DFT results

r²SCAN run on Ga1 In1 O4 Zn1 (P2/m), Mg_Zn, Ga and Zn ordered in rows, charge 0, Cs symmetry finished: mean distance from Mg to 4 O neighbours (for the defect's Mg) = 1.977 Å, net spin moment = 0 μB
ωB97M-V//r²SCAN+rVV10 run on amorphous SiO2 with 4.1 OH per nm², reaction O-H* + Ru(acac)2(CO)2 → O-Ru(acac)(CO)2* + Hacac (Ru(acac)2(CO)2 = bis(acetylacetonato)dicarbonylruthenium) at a full inhibitor layer of acetic acid (bound by AcOH + OH* → C2H3O2* + H2O; 3.4 per nm²), 1.45 nm² cell (remark: not checked against measurements; from a constrained structure, not a true saddle; one patch of a glass that a learned potential made; other bonds change too; the slab has a lower form) finished: transition-state energy (relative to the separated reactants) = 1.06 eV, shift of the transition-state energy by the inhibitor (inhibited less uninhibited surface, each at its best site) = 1.29 eV